amorphous form of InGaZnO4, Zn atom (bonded to 4 O; 3.94 Å from the defect) at interstitial H (charge -1; as a hydroxyl; nearest metals Zn at 2.4 Å, Ga at 2.5 Å, Ga at 2.7 Å, Zn at 2.9 Å and Zn at 2.9 Å) / r²SCAN (remark: not checked against measurements; a learned potential made the glass; it may ionize in a larger cell; metals trap two of the electrons, and in HSE06 such forms are almost never as stable as charge +1; without the cell's charged background, about 0.2 eV higher per unit of positive charge; with the core hole its sign may differ) / initial-state Zn 1s binding-energy shift (relative to its element's mean in the defect-free film): -0.48 eV / initial-state Zn 1s binding-energy shift (relative to the same atom without the defect): 0.04 eV